First-principles data

Crystal  Case  Method  Remark  RA_doped − RA_clean [fΩ m²]  Specific resistance (resistance × area) [fΩ m²]  R̄ [%]  Landauer conductance divided by cross-sectional area [×10¹⁵ S/m²]
Si at the Σ9 (114)[1-10] symmetric tilt boundary in body-centred cubic W  replacing W, 2.35 solute atoms per nm²  PBEsol + Landauer transport  the same calculation in r2SCAN missed its lab check on pure metals' clean boundaries; may not be converged; the boundary changed form in its last relaxation  0.1  1.33  55.9  0.4202
fcc Ir Σ3(111)[1-10] symmetric tilt GB (coherent twin) with Mo solute  replacing Ir, 5.21 solute atoms per nm²  r²SCAN + Landauer transport  this method missed its lab check on pure metals' clean boundaries; may not be converged  0.293  0.391  42.6  1.089